Computed values

1. wurtzite Zn0.67Mg0.33O with Ga on 4.17% of the cation sites and compensating vacancies on 2.08% of the cation sites, stress-free, one quasi-random Zn29Mg16Ga2O48 cell: r²SCAN+rVV10 ECN of Zn 4.0, mean bond length at Zn sites 1.969 Å, ECN of Mg 4.0, mean bond length at Mg sites 1.961 Å, ECN of Ga 4.0, mean bond length at Ga sites 1.862 Å
2. parallel bilayer of H-WTe2 on GaS midway between AbbA BcB and AbbA CaC stacking, stacking order: bottom → top, anions: uppercase, in-plane lattices: strained to match: HSE06-D3(BJ) on r²SCAN+rVV10 geometries (remark: not checked against measurements) potential step (top vacuum minus bottom vacuum) -23.5 mV
3. first intermediate in the aqueous cleavage of the Si-Si bond of Si(OH)3-Si(SiH3)2GeH3 (a cluster model of SiGe) by OH⁻, 3 further explicit waters, etchant at 1 mol/L, associative path; at this point: adduct: ωB97M-V/SMD//B3LYP-D4 Wiberg index of the scissile Si–Si bond to the leaving group 0.78, intrinsic atomic orbital (IAO) charge on the Si center 1.60 e, net atomic charge of the leaving Si from IAO population analysis -0.25 e
4. GeSe2 in non-crystalline form, one N2 molecule, guest in the most stable position of one cell, its centre 3.61 Å from the nearest atom of the empty glass, nearest guest–host pair N–Se at 3.53 Å: r²SCAN+rVV10 (remark: not checked against measurements; a learned potential made the glass) gas insertion energy E_ins (w.r.t. the free gas, negative for binding) -0.23 eV, E_sol(with ZPE) − E_sol(without ZPE) 0.02 eV
5. gaseous Sb(SiMe3)2, name: bis(trimethylsilyl)antimony: G0W0@ωB97X-D3(BJ)//ωB97X-D3(BJ) (remark: not checked against measurements) binding energy of occupied level 7, counted from the highest, with levels of like energy grouped 11.1 eV, binding energy of occupied level 8, counted from the highest, with levels of like energy grouped 13.6 eV, binding energy of occupied level 9, counted from the highest, with levels of like energy grouped 13.8 eV, binding energy of occupied level 10, counted from the highest, with levels of like energy grouped 14.0 eV, binding energy of occupied level 11, counted from the highest, with levels of like energy grouped 14.3 eV, binding energy of occupied level 12, counted from the highest, with levels of like energy grouped 14.6 eV
6. gaseous TaCl4(StBu), name: (tert-butanethiolato)tetrachlorotantalum: binary-encounter-Bethe (BEB) theory on G0W0 levels//ωB97X-D3(BJ) (remark: not checked against measurements) total electron impact ionisation cross-section at 10 eV 0.0113 Å², total electron impact ionisation cross-section at 12 eV 0.886 Å², total electron impact ionisation cross-section at 15 eV 4.93 Å², total electron impact ionisation cross-section at 20 eV 13.2 Å², total electron impact ionisation cross-section at 30 eV 24.1 Å², total electron impact ionisation cross-section at 50 eV 32.4 Å²
7. uncovered (0001) face of ruthenium, C atom (bonded to 3 H and C, and to Ru of the surface) of intact adsorbed Ru(acac)3, at a coverage of 0.63/nm²: r²SCAN ΔSCF on r²SCAN+rVV10 geometries (remark: its lab check passed, but had no case like this; partly dissociated, with a bond stretched by over 18%) EB(C 1s) (EF = 0, calibrated to one experimental line) 284.92 eV
8. substitutional Na on the Ni site in amorphous Ni50Zr50, site-averaged: RPBE on r²SCAN geometries (remark: not checked against measurements; a learned potential made the glass; only 2 sites gave a value) E_sub with μ_Na and μ_Ni set to the bulk elements 3.30 eV
9. Si(SiH3)(OH)2-SiH3 (Si cluster model), second transition state of Si-Si bond cleavage by HF in aqueous solution, 1 further explicit water, etchant at 1 mol/L, associative path; at this point: Si-Si breaks and H transfer: ωB97M-V/SMD//B3LYP-D4 Wiberg index of the scissile Si–Si bond to the leaving group 0.13, intrinsic atomic orbital (IAO) charge on the Si center 1.55 e, net atomic charge of the leaving Si from IAO population analysis -0.27 e
10. decomposition of HN(CH3)2* into N(CH3)2* and H* over the Mo/Si-terminated (110) facet of MoSi2 in its tetragonal phase: RPBE//rev-vdW-DF2 (remark: not checked against measurements) reaction energy for separately adsorbed reactants and products 0.41 eV
11. the reaction H2O2* → OOH* + H* on Rh(111) precovered with 1.9 (MeCp) per nm², 1.57 nm² cell: r²SCAN+rVV10//rev-vdW-DF2 (remark: the same calculation in rev-vdW-DF2 missed its lab check on clean surfaces' barriers; any barrier to entering the layer is left out; the slab's lower magnetic state isn't used) energy of the activated complex relative to the reactant in the gas phase -0.34 eV
12. α-GaN, N self-interstitial paired with a Si dopant on a Ga site, charge +1, Cs symmetry, local vibrational mode: the highest of 11, mainly a stretch of N-N: DFT (r2SCAN) fraction of the mode's kinetic energy localized on the defect's N atom 0.56, fraction of the mode's kinetic energy on one N atom 1.35 Å from the defect N atom 0.42, vibration angle of the defect's N atom with respect to the c-axis 36 °
13. amorphous gallium zinc oxide with an atomic Ga:Zn ratio of 1:5, Zn atom (bonded to 4 O; 3.04 Å from the defect) at interstitial H (charge -1; as a hydroxyl; nearest metals Ga at 2.4 Å, Zn at 2.4 Å, Zn at 2.8 Å, Zn at 3.0 Å and Zn at 3.1 Å): DFT (r2SCAN) (remark: not checked against measurements; a learned potential made the glass; metals trap two of the electrons, and in HSE06 such forms are almost never as stable as charge +1; includes a lasting rearrangement of the glass; without the cell's charged background, about 0.2 eV higher per unit of positive charge; with the core hole its sign may differ) Zn 1s binding energy shift in the initial-state approximation, relative to the Zn mean in the pristine film -0.07 eV, Zn 1s binding energy shift without final-state effects, relative to the same atom in the absence of the defect -0.39 eV
14. amorphous InGaZnO_x (In/Ga/Zn molar ratio 1/4/1), O atom (of a hydroxyl; neighbours Ga at 1.93 Å (which has 5 O), In at 2.30 Å (6 O); H at 0.967 Å; 0.97 Å from the defect) at interstitial H (charge +1; as a hydroxyl; nearest metals Ga at 2.4 Å, In at 2.8 Å, Ga at 2.8 Å, Ga at 3.0 Å and In at 3.1 Å), 1 eV line broadening, absolute energy scale set by the measured peak of ZnO: r²SCAN with half a core hole (remark: not checked against measurements; a learned potential made the glass) O K-edge absorption intensity at the top of peak 1 of 4 (as a cross section) 1.32 Mb, cross section at the 2nd of 4 maxima in the O K-edge NEXAFS 0.95 Mb, O K-edge NEXAFS cross section at the 3rd of 4 maxima 0.98 Mb, O K-edge absorption cross section at the 4th of 4 peaks 0.55 Mb
15. α-cristobalite SiO2(101) with 4.9 single silanols per nm², band of the bend of OH bonded to Ru and Si (one mode per cell) at the reacting site before the step O-Ru(C5H5)* + HCOOH → O-Ru(O2CH)* + CpH (earlier: RuCp2 binds at O-H and loses Cp as CpH), 1.6 nm² cell: DFT (PBEsol) (remark: such values missed their lab check in r2SCAN+rVV10) harmonic vibrational wavenumber ν̃ 939 cm^-1
16. wurtzite AlN [P63mc], Si dopant on an Al site paired with a Hf dopant on an Al site, charge 0, C1 symmetry, local vibrational mode: the only one, mostly of atoms other than the defect's Si, in a phonon gap: DFT (r2SCAN) fractional contribution to the kinetic energy of the mode from one nitrogen atom located 1.82 Å from the defect silicon 0.17, KE(N)/KE(mode) for N at 1.83 Å from defect Si (higher ratio of 2 such atoms) 0.12, fractional contribution to the kinetic energy of the mode from one nitrogen atom located 2.11 Å from the defect silicon 0.09, fraction of the mode's kinetic energy localized on the defect's Si atom 0.07, fractional contribution to the mode's kinetic energy from the smaller contributor of 2 nitrogen atoms 1.83 Å from the defect's silicon 0.04
17. 4H-SiC, N in an interstitial position paired with a Ti dopant on a Si site, 4H polytype, charge 0, spin 1/2, on the quasi-cubic site of Si, about Cs symmetry, nucleus: N with 1 C at 1.34 Å, 1 Si at 1.67 Å and 1 Ti at 1.92 Å, part of the defect and with the most spin: hybrid DFT (HSE06) (remark: the sign means little, as η is near 1) CQ(¹⁴N) 1.98 MHz, η_EFG 0.97
18. O/Mo(110) (2×1), θ = 0.5 ML, threefold-hollow adsorption, one impact of a neutral 25 eV Xe atom, incident along the normal, on a line that passes 0.97 Å from Mo 0.1 Å below the top and 1.70 Å from Mo at the top, slab at 0 K: RPBE molecular dynamics (remark: not checked against measurements; one trajectory, not a mean) maximum depth d_max of Xe below the topmost host atom (negative above it) -1.00 Å, maximum kinetic energy of any recoiling slab atom 9.48 eV
19. a free-standing (201) film of 8 cation layers cut from antipolar orthorhombic (Pbca) Hf0.5Zr0.5O2, indexed on a 10.0 × 5.2 × 5.1 Å cell, Hf and Zr in alternate planes, with 6 H2O taken up on each face per 75 Å² cell: PBEsol on r²SCAN+rVV10 geometries (remark: not checked against measurements) formation energy relative to monoclinic P21/c bulk and gas-phase H2O at 0 K -15.5 meV per cation, relative energy of the parent bulk polymorph, referenced to bulk monoclinic P21/c 40.9 meV per cation
20. ZB Al0.75Sc0.25N containing 2.08% calcium and 2.08% silicon (cation basis), 0 GPa, Al34Sc12SiCaN48 quasirandom supercell, single configuration: r²SCAN+rVV10 (remark: not checked against measurements) a-axis lattice constant 4.503 Å
21. a-Al2O3/β-Ga2O3(-201), Al atom (bonded to 4 O at 1.80 to 1.88 Å; 1.9 Å from the defect's centre; 4.1 Å into the amorphous Al2O3 from the interface) at an O vacancy (charge +1; spin moment 1 μB; 4.4 Å into the amorphous Al2O3 from the interface) in a stack: HSE06 ΔSCF (remark: atoms' shifts narrowly missed their lab check; one small model of the interface; the glass has partly ordered; the mean of any spin-split line; the frozen core made Al's shifts 12% off in test molecules) ΔEB(Al 2p) referenced to the average line position inside the a-Al2O3 layer without the defect 0.04 eV
22. amorphous InGaZnO_x (In/Ga/Zn molar ratio 2/1/3), In atom (with a share of the trapped electrons; neighbours O at 2.21, 2.22, 2.23, 2.27 and 2.46 Å; nearest metal Ga at 3.02 Å; 5.73 Å from the defect) at an O vacancy holding one H (charge -1; as H on metal; the missing O was bonded to 2 In and 2 Zn; nearest metals Zn at 1.8 Å, Zn at 1.9 Å, In at 2.4 Å, In at 3.1 Å and Zn at 3.5 Å): HSE06 ΔSCF on r²SCAN geometries (remark: not checked against measurements; a learned potential made the glass; the structure isn't a minimum in HSE06; it may ionize in a larger cell; metals trap two of the electrons, and in HSE06 such forms are almost never as stable as charge +1; without the cell's charged background, about 0.2 eV higher per unit of positive charge) ΔEB(In 3d) with respect to the pristine-film In average -0.52 eV
23. beta-Si3N4, P dopant on a Si site paired with a Ge dopant on a Si site, charge 0, spin 1/2, about C1 symmetry, nucleus: Si with 4 N at 1.66 to 1.74 Å, 2.99 Å from the atom with the most spin: hybrid DFT (HSE06) (remark: this charge is never the stable one; the isotropic part lacks core polarization) isotropic ²⁹Si hyperfine parameter A_iso -42.0 MHz, A_dip(²⁹Si) (A∥ = A_iso + 2A_dip) -3.98 MHz
24. stibnite Sb2S3 [Pnma], Bi dopant on a Sb site, Wyckoff position 4c, coordinated by 6 S at an average distance of 2.84 Å: r²SCAN+rVV10 with HSE06 band edges (remark: a lower state may be missing; a charge may not be stable; the carriers may be the host's own; a further charge may be stable) lowest stable charge state q -2 e
25. amorphous In-Zn oxide (In:Zn = 1:5), O atom (bonded to 1 In and 3 Zn; to 4 Zn without the defect; 2.52 Å from the defect) at interstitial H (charge -1; as H on metal; nearest metals Zn at 1.7 Å, Zn at 1.7 Å, Zn at 1.9 Å, Zn at 3.1 Å and Zn at 3.2 Å): DFT (r2SCAN) (remark: such values missed their lab check; a learned potential made the glass; usually not the lowest form at this charge; the sign means little, as η is near 1) oxygen-17 quadrupolar coupling C_Q -3.56 MHz, quadrupolar asymmetry 0.93
26. amorphous gallium zinc oxide with an atomic Ga:Zn ratio of 1:1, Zn atom (neighbours O at 1.97, 2.03 and 2.14 Å; H at 1.55 Å; nearest metal Ga at 2.90 Å; 1.55 Å from the defect) at interstitial H (charge -1; as H on metal; nearest metals Zn at 1.6 Å, Zn at 2.2 Å, Zn at 2.4 Å, Zn at 2.8 Å and Ga at 2.8 Å): HSE06 on r²SCAN geometries (remark: such values missed their lab check; a learned potential made the glass; usually not the lowest form at this charge; includes a lasting rearrangement of the glass; the sign means little, as η is near 1) QCC C_Q for Zn-67 -31.5 MHz, quadrupolar asymmetry 0.91
27. amorphous indium gallium oxide with an atomic In:Ga ratio of 2:1, In atom (bonded to 6 O; 3.26 Å from the defect) at interstitial H (charge +1; as a hydroxyl; nearest metals In at 2.5 Å, In at 2.7 Å, In at 2.7 Å, In at 2.8 Å and In at 2.9 Å): LAK on r²SCAN geometries (remark: such values missed their lab check, which had only other elements; a learned potential made the glass) ¹¹⁵In NMR quadrupolar coupling parameter C_Q 206 MHz
28. monoclinic HfO2 [P21/c], N dopant on an O site paired with a Ca dopant on a Hf site, charge 0, spin 1/2, on the O site with 3 Hf at a mean 2.08 Å, about C1 symmetry, nucleus: Ca with 6 O at 2.18 to 2.38 Å and 1 N at 2.43 Å, part of the defect, 2.43 Å from the atom with the most spin: DD-PBE0 on HSE06 geometries ⁴³Ca quadrupolar coupling constant CQ -3.89 MHz, ∫(ρ↑ − ρ↓) dV over the atom's Voronoi cell 0.026 electrons
29. HOCl + SiH(SiH3)(OSiH3)2 → HCl + SiH(OSiH3)3 (in water), un-ionized molecules at 1 M in pure water, without explicit solvation: LC-ωPBE-D3(BJ)/SMD//B3LYP-D4 (remark: checked against only a few measurements) ΔG at 25 °C -459.5 kJ mol⁻¹
30. monoclinic ZrO2 [P21/c], C dopant on an O site, 3-fold Zr-coordinated O site, mean distance 2.09 Å, total magnetic moment 0 μB for q = +6 and 1 μB for q = +5: DD-r²SCAN (remark: it has rearranged away from the named sites; one charge is never the lowest (negative U); an unsure charge correction; such values missed their lab check) FWHM at 0 K of the luminescence from electron capture by a centre of charge +6 0.45 eV
31. Pd replacing one Rh atom at a depth of 0.8 Å in Si-terminated RhSi(011) (MnP structure), axis convention b < a < c: BEEF-vdW on rescaled rev-vdW-DF2 geometries (remark: the same calculation in rev-vdW-DF2 missed its lab check on pure metals) energy to replace one rhodium atom with palladium using the elemental solids as reservoirs 0.28 eV, energy of the impurity at this site relative to the same kind of site 3.3 Å deep (negative means more stable here) -0.22 eV
32. oxidative addition (OA) saddle point of the gas-phase reaction RuCl4 + N2H4 → Ru(NH2)2Cl4, singlet PES, step 1/2: ωB97X-V (remark: spin-contaminated) scissile N–N bond distance 1.43 Å, Mayer bond index of the scissile N–N bond 1.06, Ru–N distance for the shorter bond formed in the reaction 2.09 Å, Mayer bond order (MBO) of the shorter Ru–N bond made in the reaction 0.53, bond distance d_Ru–N of the longer bond created by the reaction 2.64 Å, MBO of the longer Ru–N bond formed by the reaction 0.12